Calculated properties

| Compound | Functional | Shear modulus (Hill average) [GPa] | Young's modulus (Hill average) [GPa] | Elastic constant C11 [GPa] | Elastic constant C12 [GPa] | Elastic constant C44 [GPa] | Poisson's ratio (Hill average) | measured |
|---|---|---|---|---|---|---|---|---|
| W | GFN1-xTB (tight binding) | 137.7 | 355.7 | 423.0 | 214.8 | 166.1 | 0.291 | shear modulus 160.6 GPa (293 K), Young's modulus 410 GPa (wire), C11 523.3 GPa (single crystal, 300 K, adiabatic), C12 204.53 GPa (bcc, single crystal, 300 K), C44 160.7 GPa (single crystal, 300 K, adiabatic), Poisson's ratio 0.284 (bcc, 293 K) |